Sc3NiIr2 (space group P4/mmm), 193Ir Mössbauer spectrum by DFT-r2SCAN -> isomer shift at Ir nuclei with respect to a metallic Ir absorber 1.30 mm/s
triclinic Hf2ON2 (space group P1, no. 1) by DFT-r2SCAN -> stiffness coefficient c44 111 GPa, stiffness coefficient c55 107 GPa, stiffness coefficient c66 106 GPa, stiffness coefficient c14 -1.6 GPa, stiffness coefficient c15 -0.9 GPa, stiffness coefficient c16 -1.8 GPa
orthorhombic BiInTe (space group Pnma, no. 62) by r²SCAN+rVV10 -> ratio of bulk modulus to shear modulus 1.69, longitudinal speed of sound 2.48 km/s, transverse sound velocity 1.43 km/s, v_m 1.59 km/s, Debye characteristic temperature 145 K, amorphous limit of the lattice thermal conductivity 0.28 W/m-K
UPb (space group I41/amd) by DFT-r2SCAN -> mean U Bader volume 26.1 Å³, mean Pb Bader volume 32.6 Å³
Ca2CoRhSn4 (space group Amm2) by DFT-r2SCAN -> net magnetization 0.0 Bohr magnetons per atom
YPt3Sb (space group I4mm) by DFT-r2SCAN -> density of states at the Fermi level 0.40 per eV per atom
orthorhombic CaLaCu2 (space group Amm2, no. 38) by DFT-r2SCAN -> reflectivity (450 nm) 47 %, reflectivity (550 nm) 53 %, reflectivity (633 nm) 59 %, reflectivity (650 nm) 61 %
Li4Ag4Au (space group I4/mmm) by DFT-r2SCAN -> color coordinate L* 94, CIE a* -1, CIELAB b* (+ yellow, − blue) 4, chroma in the CIE L*a*b* colour space 4
orthorhombic Cu(O2)F (space group C222_1, no. 20) by DFT-HSE06 -> calculated direct band gap 1.01 eV, calculated band gap in the presence of spin-orbit coupling 0.48 eV, calculated E_g^dir (with SOC) 0.98 eV
Lu2CoAl3 (space group P63/mmc) by DFT-r2SCAN -> magnitude of the Co quadrupole coupling constant 20.3 MHz, highest NQR transition frequency for Co 3.94 MHz, main component V_zz of the EFG tensor at Al -1.63 ×10²¹ V/m², η of the EFG at Al 0.26, magnitude of the Al quadrupole coupling constant 5.78 MHz, highest NQR transition frequency for Al 1.71 MHz
tetragonal LaY5Cu4 (space group P4/mmm, no. 123) by DFT-r2SCAN -> partial DOS of La 5d states at E_F per eV and La atom 1.53, partial DOS of La 4f states at E_F per eV and La atom 0.17, partial DOS of Y 4d states at E_F per eV and Y atom 0.78, partial DOS of Cu 3d states at E_F per eV and Cu atom 0.091
Tl8HgO4 (space group C2/m) by r²SCAN+rVV10 -> interband transition threshold 0.64 eV, opaque-surface solar absorptance α_sol 67 %, VLT (10 nm film) 47 %, spectral width of the hyperbolic regime 0.00 eV, average interband ε₂ between 800 and 2500 nm 4.8